K4Pd2S3O3 (space group No. 8) / optPBE-vdW / mixing energy relative to K2PdO3 and K2PdS3 in the C2/m structure: 78.25 meV per atom
K4Pd2SO5 (space group No. 8) / SevenNet-l3i5 (machine-learned potential) (remark: doubtful: the cell and its end members may not have kept one structure) / mixing energy relative to K2PdO3 and K2PdS3 in the C2/m structure: 48.54 meV per atom